Calculated properties

- C6H9N3S2 in P21: r²SCAN+rVV10+SOC V/N 11.5 Å³ per atom